RPBE predicts that an O atom in an interstitial site of the asymmetric 64° (8 -9 1 12)/(3 2 -5 -18) GB in hcp Ru (site ranked 2 of 159 from the most stable by a learned potential, 0.8 solute atoms per nm²) (remark: not checked against measurements) has a ΔE_seg (reference: solute at its most stable site in bulk Ru, negative = favourable) of -2.34 eV.